Calculated properties

r2SCAN predicts that Ag2CdTiSe2Te2 in Fmm2 has an E_form of -0.53 eV/atom. HSE06 gives Na2Mg2SbBi in P4mm an E_form of -0.55 eV/atom. HSE06 gives Ni2ZrMg in Fm-3m an E_form of -0.31 eV/atom. HSE06 gives La2MgCa in Pmm2 an E_form of 0.02 eV/atom. PBEsol gives Mg2SeTe in I-42d an E_form of -1.01 eV/atom. r2SCAN gives K2AsF5 in I4mm an E_form of -2.66 eV/atom. r2SCAN gives MgAgInSi in Cm an E_form of 0.08 eV/atom. RPA@r2SCAN predicts that AgBSe2 in C2/c has an E_form of -0.12 eV/atom.